Computed values

Q: What does LAK on r2SCAN geometries give for an O atom (bonded to 1 In and 2 Ga at 1.86 to 2.20 Å) in melt-quenched amorphous InGaZnO4 (quench rate 3 K/ps) (quenched sample no. 7, free of defects) (remark: such values missed their lab check; a learned potential made the glass)?
A: The quadrupole coupling C_Q of ¹⁷O is 5.42 MHz.